DFT results

| Formula | System | Method | Remark | Most stable defect charge state with the Fermi energy at the amorphous In3GaZn2O8 valence-band edge [e] | Stable charge q with the Fermi energy at the amorphous In3GaZn2O8 conduction-band edge [e] |
|---|---|---|---|---|---|
| In vacancy with 2 added H atoms near the amorphous Al2O3/amorphous In3GaZn2O8 interface | within non-crystalline In3GaZn2O8, 2.3 Å from interface no. 1 | TASK | one site in one model; shallow levels aren't counted | 1 | -1 |